Calculated properties

| Compound | Space group | Theory | Electrons per atom (filled shells, Hf 5d) | Band centre from the Fermi level (filled shells, Hf 5d) [eV] | Electrons per atom (filled shells, Mo 4d) | Band centre from the Fermi level (filled shells, Mo 4d) [eV] | Electrons per atom (filled shells, Ga 4s) | Band centre from the Fermi level (filled shells, Ga 4s) [eV] |
|---|---|---|---|---|---|---|---|---|
| tetragonal Hf-Mo-Ga compound Hf2MoGa5 | I4/mmm | r2SCAN | 3.2 | -2.88 | 5.3 | -2.10 | 1.0 | -6.99 |